Simulation summary

amorphous SiO<sub>2</sub> with 4.1 OH per 100 Å² of surface, reaction Ru(chd)(CO)3 → Ru(chd)(CO)2* + CO (Ru(chd)(CO)3 = tricarbonyl(1,3-cyclohexadiene)ruthenium) at a full inhibitor layer of (dimethylamino)trimethylsilane (bound by SiMe3(NMe2) + H* → SiC3H9* + C2H7N; 2.8 per nm²), 1.45 nm² cell / optB88-vdW//r2SCAN+rVV10 (remark: not checked against measurements; from a constrained structure, not a true saddle; one patch of a glass that a learned potential made; the slab has a lower form) / transition-state energy referenced to the reactants at infinite separation: 1.28 eV / transition-state energy relative to the adsorbed state: 2.03 eV / ΔE<sub>TS</sub>, inhibited minus uninhibited surface, each at its best site: 0.70 eV
F_i in a melt-quenched a-InGaZnO<sub>4</sub> model, dT/dt = -3 K/ps during the quench, charge -1, as a fluoride ion, with F bonded to Zn at 1.96 Å, Zn at 2.02 Å, Ga at 2.28 Å / DFT-r2SCAN (remark: a learned potential made the glass) / highest defect-mode frequency in the harmonic, fixed-host approximation: 462 cm⁻¹ / net Bader charge of that fluorine atom: -0.80 e
amorphous 3:1:2 indium-gallium-zinc oxide, Ga atom (bonded to 4 O; 3.01 Å from the defect) at an O vacancy holding two H (charge 0; as two H on metals; the missing O was bonded to 4 In; nearest metals In at 1.9 Å, In at 2.2 Å, In at 2.4 Å, In at 2.4 Å and Ga at 3.4 Å) / LAK on r2SCAN geometries (remark: such values missed their lab check; a learned potential made the glass) / gallium-71 quadrupolar coupling C_Q: 11.4 MHz
amorphous HfO2 with 6.7 OH per nm², reaction O-H* + Hf(NMe2)4 → O-Hf(NMe2)3* + HNMe2 (Hf(NMe2)4 = tetrakis(dimethylamido)hafnium), 1.19 nm² cell, gas at 10 Pa / transition-state theory on r2SCAN+rVV10 (remark: this method missed its lab check on sticking probabilities; a lower path may exist; includes a rearrangement of the surface; one patch of a glass that a learned potential made; with estimated vibrations) / log10(r<sub>net</sub> / s⁻¹) per site at 150 °C, competing reactions neglected: 4.1 / log10(r<sub>net</sub> / s⁻¹) per site at 250 °C, competing reactions neglected: 4.1 / log10(r<sub>net</sub> / s⁻¹) per site at 350 °C, competing reactions neglected: 4.0 / log10(r<sub>net</sub> / s⁻¹) per site at 450 °C, competing reactions neglected: 4.0
α-Al2O3 (R-3c), Sc on Al's site, charge 0, atom: Al with 6 O at 1.86 to 1.97 Å, 3.7 Å from the defect / DFT-r2SCAN / ground-state Bader charge of Al: 2.51 e / shift in the QTAIM atomic charge of Al from its value in the defect-free crystal: 0.00 e
a-In-Zn-O (cation ratio In:Zn = 1:5), O atom (neighbours Zn at 1.95 Å (which has 4 O), Zn at 2.03 Å (4 O), Zn at 2.07 Å (4 O), In at 2.14 Å (4 O); 2.54 Å from the defect) at an O vacancy holding one H (charge +1; as H on metal; the missing O was bonded to 1 In and 4 Zn; nearest metals Zn at 1.8 Å, Zn at 2.2 Å, In at 2.2 Å, Zn at 2.6 Å and Zn at 2.7 Å) / HSE06 ΔSCF on r2SCAN geometries (remark: not checked against measurements; a learned potential made the glass; without the cell's charged background, about 0.2 eV higher per unit of positive charge) / ΔE<sub>B</sub>(O 1s) with respect to the pristine-film O average: 0.20 eV
α-AlF3(01-12) with one added AlF3 unit, reaction Al* + 3 F* + 2 HNMe2(g) → AlF(NMe2)2(g) + 2 HF(g) at the added Al atom (originally bonded to 5 F), 1.92 nm² cell / rev-vdW-DF2//r2SCAN+rVV10 (remark: r2SCAN+rVV10 missed its lab check on which materials etch) / overall reaction energy, normalised to the number of atoms removed: 4.76 eV
process SnBrI(g) + e⁻ → SnI(g) + Br⁺(g) + 2e⁻ / r2SCAN-D4//ωB97X-D3(BJ) (remark: not checked against measurements) / 0 K thermochemical threshold energy: 15.16 eV
pristine molybdenum (110) substrate, surface Mo atom (bonded to 10 Mo, and to N of the adsorbate; 0.1 Å above the adsorbate-free surface's top heavy atom; one of 2 alike) beside the adsorbed product of the step N2H4 → NHNH2* + H* (N2H4 dissociates at a bond to H), coverage 0.89 per nm² / r2SCAN on r2SCAN+rVV10 geometries (remark: the product may have lower forms) / Bader charge on Mo in the ground state: 0.24 e / atoms-in-molecules (AIM) charge on Mo with the core vacancy present and its charge counted: -0.21 e / initial-state Mo 3d5/2 CLS range over like atoms (max − min): 0.05 eV
SnCl<sub>4</sub> on the Si(100)-(2×1):Cl surface, one Cl on every dimer atom, coverage 0.85 per nm², intact / r2SCAN+rVV10 / d<sub>min</sub>(Sn_ads···Cl_surf), nonbonded: 3.77 Å / maximum change in Sn–Cl bond length upon adsorption: 0.005 Å
Si<sub>3</sub>N<sub>4</sub>(0001) (β phase, NH<sub>2</sub>: 6.0 nm⁻², NH: 6.0 nm⁻²), surface N atom (bonded to 2 H and Si, and to Al of the adsorbate; donating an H bond to N; level with the adsorbate-free surface's top heavy atom) beside intact adsorbed AlEt3, coverage 0.67 per nm² / r2SCAN ΔSCF on r2SCAN+rVV10 geometries (remark: its lab check passed, but had no case like this) / BE(N 1s) relative to E<sub>vac</sub> of the surface prior to adsorption (single-line experimental calibration): 402.68 eV / ΔBE(N 1s) vs. the substrate peak: 2.26 eV / initial-state N 1s chemical shift referenced to the substrate signal: 1.56 eV / N 1s final-state shift vs. the substrate line: 0.70 eV
an isolated pair of neutral Zn and As atoms, lowest electronic state found, spin-unrestricted / scalar-relativistic r2SCAN / excess of α over β electrons at an interatomic distance of 0.6 Å: 1 / excess of α over β electrons at an interatomic distance of 0.7 Å: 1 / excess of α over β electrons at an interatomic distance of 0.8 Å: 1 / excess of α over β electrons at an interatomic distance of 0.9 Å: 1 / excess of α over β electrons at an interatomic distance of 1 Å: 1 / excess of α over β electrons at an interatomic distance of 1.1 Å: 1
amorphous In-Ga-Zn oxide (In:Ga:Zn = 1:3:2), O atom (bonded to 1 In, 1 Ga and 2 Zn at 1.94 to 2.30 Å), defect-free, quenched sample 5 / HSE06 on r2SCAN geometries (remark: such values missed their lab check; a learned potential made the glass; the sign means little, as η is near 1) / ¹⁷O C_Q: 2.16 MHz
two-dimensional α-type In<sub>2</sub>Se<sub>3</sub> monolayer, at -2% biaxial strain, uniform polarization reversal at fixed lattice / DFT-PBEsol (remark: not checked against measurements; rough) / barrier out of a deeper well on the path: 73 meV per 5-atom cell
gas-phase dissociative ionization e⁻ + SnMe3(Me-amd) → SnMe3⁺ + Me-amd + 2 e⁻, Me-amd: N,N'-dimethylacetamidinato / B2GP-PLYP-D3(BJ)//ωB97X-D3(BJ) (remark: not checked against measurements) / 0 K thermochemical threshold energy: 9.58 eV
pair of neutral V and Pt atoms in vacuum, lowest electronic state found, relative to the separate atoms / scalar-relativistic MP2 (remark: not checked against measurements) / pair potential V(r) at r = 0.35 Å: 6661.0 eV / pair potential V(r) at r = 0.4 Å: 4539.8 eV / pair potential V(r) at r = 0.45 Å: 3181.0 eV / pair potential V(r) at r = 0.5 Å: 2294.1 eV / pair potential V(r) at r = 0.6 Å: 1260.5 eV / pair potential V(r) at r = 0.7 Å: 704.0 eV
Pd adsorbed on free-standing monolayer 1T-HfS<sub>2</sub> / DFT-HSE06 (remark: not checked against measurements) / binding energy of the free neutral atom to the sheet (positive if bound): 2.73 eV
2H-aluminium nitride, nitrogen–aluminum divacancy (VN–VAl), charge -1, spin 1/2, about Cs symmetry, nucleus: N with 4 Al at 1.85 to 1.91 Å, 1.85 Å from the atom with the most spin, mean of 2 alike, the higher in isotropic coupling's size of 2 such / DFT-HSE06 / PAW-sphere p spin population of the atom: 0.021 electrons
amorphous 1:1:4 indium-gallium-zinc oxide, O atom (bonded to 1 In and 3 Zn; 3.28 Å from the defect) at an O vacancy (charge 0; the missing O was bonded to 4 Zn; nearest metals Zn at 1.5 Å, Zn at 1.8 Å, Zn at 1.9 Å, Zn at 3.2 Å and Zn at 3.3 Å) / LAK on r2SCAN geometries (remark: such values missed their lab check; a learned potential made the glass) / ¹⁷O C_Q: 2.08 MHz
C (Fd-3m), interstitial Mg, neutral / r2SCAN + T-matrix (remark: not checked against measurements) / resonant frequency of phonon–defect scattering: 8.0 THz
gaseous MoCp(OH)2, name: (cyclopentadienyl)dihydroxomolybdenum / ωB97M-V//ωB97X-D3(BJ) (remark: a ground state's spin is unsure) / Mo 4d weight in the hole orbital created by vertical ionization: 80 % / Mo 5s weight in the hole orbital created by vertical ionization: 9 % / C 2p weight in the hole orbital created by vertical ionization: 6 % / r<sub>rms</sub> of the orbital vacated on vertical ionisation: 1.4 Å
a-In-Zn-O (cation ratio In:Zn = 1:1), O atom (bonded to 2 In and 2 Zn; 3.21 Å from the defect) at an O vacancy holding one H (charge -1; as H on metal; the missing O was bonded to 3 In and 1 Zn; nearest metals In at 1.7 Å, In at 2.3 Å, In at 2.5 Å, In at 2.5 Å and Zn at 3.5 Å) / DFT-r2SCAN (remark: not checked against measurements; a learned potential made the glass; it may ionize in a larger cell; metals trap two of the electrons, and in HSE06 such forms are almost never as stable as charge +1; without the cell's charged background, about 0.2 eV higher per unit of positive charge; with the core hole its sign may differ) / initial-state O 1s core-level shift (CLS) from the mean O binding energy in the defect-free film: 0.62 eV / initial-state O 1s core-level binding energy shift relative to the same atom in the defect-free structure: 0.14 eV
clean (0001) surface of ruthenium, (2,4-dimethylpentadienyl)(ethylcyclopentadienyl)ruthenium adsorbed on a full inhibitor layer of acetic acid (bound by AcOH → C2H3O2* + ½ H2; 7.6 per nm²), less one molecule per cell,, 1.57 nm² cell, gas at 10 Pa / transition-state theory on rev-vdW-DF2//r2SCAN+rVV10 (remark: not checked against measurements; with estimated vibrations) / base-10 logarithm of the equilibrium fractional coverage of the intact adsorbate at 250 °C, without reactions: -11.4
dimolybdenum nitride (Mo<sub>2</sub>N) (I4<sub>1</sub>/amd, #141), vacancy-mediated migration of Mn, on Mo's site, paired with a vacancy of Mo / optB86b-vdW on r2SCAN geometries (remark: not checked against measurements; the host's order may not be its lowest; the perfect host can distort, which makes this less sure; may not be converged with the cell's size) / solute–vacancy binding energy (positive = attractive): -0.19 eV
Y-doped wurtzite Al<sub>0.75</sub>Sc<sub>0.25</sub>N with Y on 8.33% of cation sites, stress-free, one quasi-random Al32Sc12Y4N48 cell / r2SCAN+rVV10 / effective coordination number of Al: 4.0 / average length of bonds to Al: 1.910 Å / effective coordination number of Y: 4.1 / average length of bonds to Y: 2.205 Å / effective coordination number of Sc: 4.0 / average length of bonds to Sc: 2.086 Å
beta-carborundum, substitutional La on the Si site (LaSi), charge -1, no free-carrier scattering, 1e20 defects/cm³ / HSE06 (partly with r2SCAN force constants) + T-matrix and Boltzmann transport (remark: the same calculation in r2SCAN missed its lab check on dopants that give free carriers; the defect's scattering is probably a little low; may not be converged in the phonon mesh; from a small supercell, whose images affect the defect strongly) / relative decrease in lattice thermal conductivity κ<sub>L</sub> at room temperature: 68 % / 1/κ<sub>defective</sub> − 1/κ<sub>pristine</sub> at room temperature: 4.0 m K/kW
wurtzite gallium mononitride (P6<sub>3</sub>mc, #186), substitutional Pb on the Ga site (PbGa) / DD-RSH-CAM (remark: this charge state isn't settled) / minimum Pb–N interatomic distance in charge state +1: 2.11 Å / displacement of Pb from the lattice site in charge state +1: 0.01 Å / minimum Pb–N interatomic distance in charge state -1: 2.24 Å / displacement of Pb from the lattice site in charge state -1: 0.17 Å
silicon nitride wet-etch step in which aqueous H<sub>3</sub>O⁺ breaks the Si-N bond of the model cluster Si(OH)<sub>3</sub>-NH<sub>2</sub> by acid hydrolysis, no further explicit waters, etchant at 1 mol/L, associative path / ωB97M-V/SMD//B3LYP-D4 (remark: this method missed its lab check; with so few waters the separated reactants lie too high, so the etchant seems too reactive; ωB97M-V's Si-N barriers are far below those from measured etch rates) / Gibbs free energy barrier at 25 °C (largest rise from the reactants or any preceding minimum): 69.3 kJ mol⁻¹ / log10 of the Eyring rate constant per bond (s⁻¹) at 25 °C and 1 M etchant: 0.6
decomposition of the SiN adsorbate to N and Si adatoms on rhodium (211) / rev-vdW-DF2 (remark: not checked against measurements) / reaction energy with each species adsorbed separately: -0.61 eV
amorphous In-Ga-Zn oxide (In:Ga:Zn = 4:1:1), In atom (neighbours O at 2.11, 2.12, 2.14, 2.19, 2.24 and 2.38 Å; nearest metal In at 3.13 Å; 4.39 Å from the defect) at an O vacancy holding one H (charge 0; as H on metal; the missing O was bonded to 3 In and 1 Zn; nearest metals In at 1.9 Å, Ga at 1.9 Å, In at 2.5 Å, In at 3.0 Å and Zn at 3.0 Å) / DFT-r2SCAN (remark: not checked against measurements; a learned potential made the glass; the structure isn't a minimum in HSE06; it may ionize in a larger cell; this method's Ga and In couplings were 30 to 70% too small in two measured radicals; the isotropic part lacks core polarization; this form is never the stable one in HSE06) / ¹¹⁵In isotropic hyperfine coupling constant: 37.8 MHz / weakest principal hyperfine coupling to the indium-115 nucleus: 37.1 MHz / ¹¹⁵In hyperfine interaction along the principal axis of second-strongest coupling: 37.4 MHz / largest-magnitude principal value of the ¹¹⁵In hyperfine tensor: 39.0 MHz
ZrSiO4 (I41/amd), Y on Zr's site, in its lowest form at each charge / DD-r2SCAN (remark: not checked against measurements) / lowest diagonal component of the elastic dipole tensor in its principal axes, for charge state -1 and a Fermi level at the valence band edge (positive if it swells the crystal): 12.2 eV / intermediate principal value of the elastic dipole tensor (positive = expansive) for charge state -1, Fermi level at the VBM: 12.2 eV / P<sub>max</sub>(q = -1, E<sub>F</sub> = E<sub>VBM</sub>), largest eigenvalue of the elastic dipole tensor (positive = expansion): 13.4 eV
gas-phase reaction RhF3 → RhF2 + F / a collision-limit estimate on ωB97M-V//PBE0-D3(BJ) (remark: not checked against measurements; unsure, as CCSD(T) disagrees) / upper-bound log10 k(p→∞) at 200 °C, with k in s⁻¹: -9.9 / upper-bound log10 k(p→∞) at 300 °C, with k in s⁻¹: -5.4 / upper-bound log10 k(p→∞) at 400 °C, with k in s⁻¹: -2.3